Simulation summary

Crystal, Case, Functional, Remark, Hole barrier (interface that the polarization points toward) [eV]
shorted metal-ferroelectric-metal structure of Pca2_1 ZrO2(001) with Pt(111) as top and bottom electrodes, "thickness 8 cation planes, fcc-Pt strained in plane to the ferroelectric, atomically sharp interfaces, monodomain, polarization with respect to the cubic fluorite phase", LDA on r2SCAN+rVV10 geometries, the same calculation in HSE06 missed its lab check; the electrode is strained by up to 5.3%; an electrode reconstructed, 1.24